* In₂As₃P₃ (R3m, no. 160): r2SCAN+rVV10 formation energy -0.11 eV/atom
* Sn₂Al₈Zn₁₅Ag₈Te₃₁ (P1, no. 1): HSEsol formation energy -0.45 eV/atom
* Ga₂Ge₂O₇ (C2/m, no. 12): DFT (PBEsol) formation energy -1.75 eV/atom
* TaTiC (P2₁/m, no. 11): r2SCAN meta-GGA formation energy -0.70 eV/atom
* AlCu₇V₆ (C2/m, no. 12): r2SCAN meta-GGA formation energy -0.02 eV/atom
* stannic selenide (SnSe₂) (Pnma, no. 62): r2SCAN+rVV10 formation energy -0.42 eV/atom; vs experimental value: SnSe2 (P-3m1): formation enthalpy = -124.7 kJ/mol (298 K)
* Sc₅As₂Se (P4/nmm, no. 129): r2SCAN meta-GGA formation energy -1.27 eV/atom
* Sn₂InCaN₂ (P3̄m1, no. 164): r2SCAN+rVV10 formation energy -0.36 eV/atom
* AgCu₄Ce (F4̄3m, no. 216): r2SCAN meta-GGA formation energy -0.15 eV/atom
* In₂Fe (P4/mmm, no. 123): r2SCAN meta-GGA formation energy 0.06 eV/atom
* GaY₂Ge (Cmcm, no. 63): r2SCAN meta-GGA formation energy -0.80 eV/atom
* WPb₃N₄ (I4̄3m, no. 217): HSE06 hybrid DFT formation energy 0.46 eV/atom